Calculated properties

initially clean Al(100) with 18.9 F atoms added per nm², recoil ejection of F from the surface, F atom 0.01 Å below the topmost atom, with 1 F-Al bond to the surface, recoil along the outward surface normal, 1.27 nm² cell, 0 K by r2SCAN (remark: this method missed its lab check on differences between elements' cohesive energies) -> unrelaxed removal energy of neutral F (all atoms fixed) 7.22 eV
initially bare amorphous InGaZnO₄ surface modified by 0.9 added HBr per nm², recoil ejection of Br from the surface, Br recoil perpendicular to and away from the surface, outermost site, 2 Br–Zn surface bonds, cell area 1.16 nm², 0 K by RPBE on r2SCAN geometries (remark: not checked against measurements; not converged with the k-mesh; a learned potential made the glass) -> unrelaxed removal energy of neutral Br (all atoms fixed) 3.57 eV
initially bare MgO(100), with O replaced by 2 Cl at 5.7 per nm², recoil ejection of Mg from the surface, Mg recoil perpendicular to and away from the surface, site 1.42 Å below the outermost atom, 6 Mg–Cl surface bonds, cell area 1.41 nm², 0 K by RPBE on r2SCAN geometries (remark: not checked against measurements) -> unrelaxed removal energy of neutral Mg (all atoms fixed) 8.09 eV
hydroxylated monoclinic ZrO2(-111), with 2.3 terminal OH, 2.3 bridging OH and 2.3 H2O per nm², recoil ejection of H2O from the surface, T = 0 K, supercell area 1.33 nm², outward normal recoil of the whole H₂O species, with its O atom 0.23 Å deeper than the topmost atom and 1 O–Zr bond to the surface by RPBE on r2SCAN geometries (remark: not checked against measurements) -> ΔE for removal of neutral H₂O to infinity (all atoms frozen) 0.96 eV
beta-Si₃N₄(0001) covered with 6.0 NH₂ and 6.0 NH per square nanometre, then with 1.3 HF per square nanometre added, recoil ejection of H from the surface, kick along the outward normal to the H atom and not to its ligands, which has 1 H-F bond to the surface or its ligands and lies 1.54 Å below the highest atom, 1.50 nm² cell at 0 K by HSE06 on r2SCAN geometries (remark: not checked against measurements) -> unrelaxed removal energy of neutral H (all atoms fixed) 5.63 eV
amorphous HfO₂ slab, bare before O was replaced by 2 Br at 2.5 per nm², recoil ejection of Hf from the surface, Hf kicked along the outward surface normal, bonded by 3 Hf-O and 4 Hf-Br bonds, 1.62 Å beneath the topmost atom, 1.19 nm² supercell, T = 0 K by r2SCAN (remark: not checked against measurements; a learned potential made the glass) -> unrelaxed removal energy of neutral Hf (all atoms fixed) 21.56 eV
GaN(0001), with three F for every four top Ga atoms, recoil ejection of Ga from the surface, kick along the outward normal to the Ga atom, which has 3 Ga-N and 2 Ga-F bonds to the surface and lies 1.78 Å below the highest atom, 1.05 nm² cell at 0 K by RPBE on r2SCAN geometries (remark: not checked against measurements) -> unrelaxed removal energy of neutral Ga (all atoms fixed) 9.21 eV
initially clean Cu(111) with 1.5 O atoms added per nm², recoil ejection of Cu from the surface, Cu kicked along the outward surface normal, bonded to the surface by 9 Cu-Cu and 1 Cu-O bonds, 1.09 Å beneath the topmost atom, 0.66 nm² supercell, T = 0 K by RPBE on r2SCAN geometries (remark: the same calculation in r2SCAN missed its lab check on differences between elements' cohesive energies) -> unrelaxed removal energy of neutral Cu (all atoms fixed) 3.86 eV
Si₀.₅Ge₀.₅(100) (2×1), H-capped on every dimer atom, with 3.3 nm⁻² of the H exchanged for Cl, recoil ejection of SiCl from the surface, kick along the outward surface normal applied to SiCl as a unit, 2 Si-Si and 1 Si-Ge surface bonds, Si 2.00 Å beneath the topmost atom, 1.22 nm² supercell, T = 0 K by r2SCAN+rVV10 on r2SCAN geometries (remark: not checked against measurements) -> ΔE for removal of neutral SiCl to infinity (all atoms frozen) 6.49 eV
Mo(110), with half a layer of O in threefold hollows (2×1), then modified (added Cl: 7.2 per nm²), recoil ejection of Cl from the surface, kick along the outward normal to the Cl atom, which has 3 Cl-Mo bonds to the surface and is outermost, 1.12 nm² cell at 0 K by r2SCAN (remark: this method missed its lab check on differences between elements' cohesive energies) -> unrelaxed removal energy of neutral Cl (all atoms fixed) 3.04 eV
fluorinated bixbyite In2O3(111), with 10.1 F per nm², recoil ejection of F from the surface, primary knock-on atom F in the topmost position, 1 F–In bond to the slab, directed along the normal toward vacuum, 1.78 nm² cell, 0 K by r2SCAN+rVV10 on r2SCAN geometries (remark: not checked against measurements) -> unrelaxed removal energy of neutral F (all atoms fixed) 4.35 eV
α-cristobalite SiO2(101) with 4.9 OCH3 per nm², recoil ejection of O from the surface, kick along the outward normal to the O atom, which has 2 O-Si bonds to the surface and lies 3.31 Å below the highest atom, 1.63 nm² cell at 0 K by r2SCAN (remark: not checked against measurements) -> unrelaxed removal energy of neutral O (all atoms fixed) 9.51 eV
initially clean asymmetric-dimer Si(100)-p(2×2) with HBr added to a coverage of 0.8 × 10¹⁴ cm⁻², recoil ejection of SiH from the surface, COM kick to SiH along the outward normal, 3 Si-Si bonds to slab, group's Si at depth 2.02 Å from topmost atom, A_cell = 1.18 nm², T = 0 K by r2SCAN+rVV10 on r2SCAN geometries (remark: the same calculation in r2SCAN missed its lab check on differences between elements' cohesive energies) -> ΔE for removal of neutral SiH to infinity (all atoms frozen) 6.88 eV
bare cubic TaN(100), recoil ejection of N from the surface, kick 50° from the outward normal at a random open azimuth to the N atom, which has 5 N-Ta bonds to the surface and is outermost, 0.77 nm² cell at 0 K by r2SCAN (remark: not checked against measurements; r2SCAN probably overstates the slab's magnetism) -> unrelaxed removal energy of neutral N (all atoms fixed) 7.42 eV
reconstructed a-Al₂O₃ surface with OH, where F has displaced OH at 5.4 per square nanometre, recoil ejection of AlF from the surface, outward kick normal to the surface on all of AlF including shared ligands, 3 Al-O and 1 F-Al bonds to the surface, Al 2.24 Å below the highest atom, A = 1.11 nm², T = 0 K by r2SCAN+rVV10 on r2SCAN geometries (remark: not checked against measurements; a learned potential made the glass) -> ΔE for removal of neutral AlF to infinity (all atoms frozen) 11.72 eV
bare anatase TiO2(101), recoil ejection of O from the surface, kick 25° from the outward normal at a random open azimuth to the O atom, which has 2 O-Ti bonds to the surface and is outermost, 1.16 nm² cell at 0 K by PBEsol on r2SCAN geometries (remark: not checked against measurements) -> unrelaxed removal energy of neutral O (all atoms fixed) 8.99 eV